First-principles data

BaPdSiGe2 (space group I4mm) (+1% biaxial strain in the (100) plane) was studied in r2SCAN+SOC, where its volume equals 21 Å3/atom.
Within r2SCAN+D3(BJ), Li2CdSiSe2STe (space group Cm) (remark: doubtful: it includes the strain energy of another functional's geometry) is found to have an enthalpy of formation of -0.9 eV per atom.
rhombohedral Sb2Te3 (+1.2% shear strain between [1-100] and [11-20]) was studied in HSE06+D3(BJ) (remark: doubtful: the gap is so narrow that the bands may be crossed or inverted), where its calculated electronic band gap equals 0.1 eV. In experiments on unstrained Sb2Te3 (rhombohedral, R-3m), the band gap is 0.3 eV.
LiIBr2 (space group P63/mmc) (+1% uniaxial strain along [1-100]) was studied in LAK, where its calculated electronic band gap equals 1.2 eV.
CsRbLi2Te2 (space group P4mm) was studied in SG4, where its elastic stiffness c13 equals 10.99 GPa, its elastic stiffness c33 equals 24.14 GPa, its elastic stiffness c44 equals 7.28 GPa, its Poisson's ratio (Voigt–Reuss–Hill average) equals 0.252, its longitudinal wave speed c_L in a polycrystal equals 2.726 km s⁻¹ and its v_t (polycrystal) equals 1.569 km s⁻¹.
TiNbCu (space group P4/nmm) was studied in r2SCAN meta-GGA, where its phonon-limited in-plane resistivity ρ_ab at 300 K equals 21.91 μΩ cm, its c-axis electron-phonon resistivity at 300 K equals 55.44 μΩ cm, its electron-phonon interaction constant lambda equals 0.690 and its mean free path l_e of conduction electrons at 300 K equals 3.156 nm.
CaCo2SiP (space group Fmm2) was studied in r2SCAN meta-GGA, where its lattice constant a equals 5.379 angstrom, its cell length b equals 5.382 angstrom, its c equals 9.780 angstrom, its ρ equals 5.090 g cm⁻³, its mean NN distance equals 2.375 angstrom and its average bond length from Co to its 4 closest atoms equals 2.235 angstrom.
Within r2SCAN meta-GGA, InVO2 (space group R-3m) (+4.5% shear strain between [0001] and [1-100]) (remark: without LO-TO splitting) is found to have a highest Γ-point phonon frequency of 500 cm⁻¹.